DFT results

r2SCAN+rVV10 gives RhThGe3 (I4mm) an E_form of -0.7 eV per atom. r2SCAN meta-GGA gives TaSnSe2 (P-6m2) an E_form of -0.7 eV per atom. r2SCAN meta-GGA predicts that TmNaF4 (I4_1/amd) has an E_form of -4.0 eV per atom. r2SCAN meta-GGA gives Cs2MgO4C4N4 (I-42m) an E_form of -1.0 eV per atom. r2SCAN meta-GGA predicts that Sn3Y7C2 (I4/mmm) has an E_form of -0.8 eV per atom. r2SCAN+rVV10 predicts that half-Heusler ZrIrAs (F-43m) has an E_form of -1.0 eV per atom. r2SCAN meta-GGA gives SrPtP (P213) an E_form of -1.3 eV per atom. r2SCAN meta-GGA gives Zr3Te (I-4) an E_form of -0.6 eV per atom. r2SCAN+rVV10 gives Sn4Sr3Te7 (R3) an E_form of -1.0 eV per atom. r2SCAN meta-GGA predicts that GdCs3O3 (P-1) has an E_form of -2.1 eV per atom. r2SCAN+rVV10 predicts that GaBe4AsTe4 (Pmn2_1) has an E_form of -0.5 eV per atom. r2SCAN+rVV10 gives Tl2Pd3S2 (R-3m) an E_form of -0.4 eV per atom. r2SCAN meta-GGA predicts that SnNa2Cl6 (R3) has an E_form of -1.6 eV per atom. DFT-LDA predicts that InBaCsTe3 (C2/m) has an E_form of -1.0 eV per atom. r2SCAN+rVV10 gives Tl3SbO3 (P-3m1) an E_form of -0.9 eV per atom. r2SCAN meta-GGA predicts that cubic antiperovskite AlLa3N has an E_form of -0.9 eV per atom. r2SCAN meta-GGA gives Pb2ZnF6 (P42/ncm) an E_form of -2.6 eV per atom. r2SCAN meta-GGA gives Ni2NbSi2 (I4/mmm) an E_form of -0.6 eV per atom. DFT (PBE) predicts that Rh6Lu2Ba (P-3m1) has an E_form of -0.5 eV per atom. r2SCAN+rVV10 predicts that NiCuH (P4/mmm) has an E_form of 0.0 eV per atom. r2SCAN meta-GGA predicts that Ga2Nb (Pnma) has an E_form of -0.4 eV per atom. r2SCAN meta-GGA gives GaIrY (Pnma) an E_form of -0.9 eV per atom. r2SCAN meta-GGA predicts that Cu2LaP2 (P4/nmm) has an E_form of -0.8 eV per atom. rev-vdW-DF2 gives ZnPb7I16 (C2/m) an E_form of -0.6 eV per atom. r2SCAN meta-GGA gives BeZnS2 (P3m1) an E_form of -1.0 eV per atom. r2SCAN meta-GGA gives Cu9Rb2S6 (P-3m1) an E_form of -0.4 eV per atom. r2SCAN+D4 gives WO2Cl2 (Pmc2_1) an E_form of -1.8 eV per atom. Experiment gives WO2Cl2 (phase not stated) a formation enthalpy of -780 kJ/mol (298 K). r2SCAN meta-GGA predicts that Pt2BaAs2 (P4/mmm) has an E_form of -0.8 eV per atom. r2SCAN meta-GGA gives CsInO2 (I-42d) an E_form of -1.7 eV per atom. r2SCAN+rVV10 predicts that NbReO6 (R3) has an E_form of -2.2 eV per atom. r2SCAN meta-GGA predicts that ZnHg3 (P6_3/m) has an E_form of 0.1 eV per atom. r2SCAN meta-GGA gives BiSn5U2 (Pmmm) an E_form of -0.2 eV per atom.